Calculated properties

At the r²SCAN level, a bismuth dopant on a zinc site in AlGaS$_{4}$Zn (I$\bar{4}$, No. 82) (substitution level 1/5) shows a substitution energy E$_{sub}$ of 3.47 eV.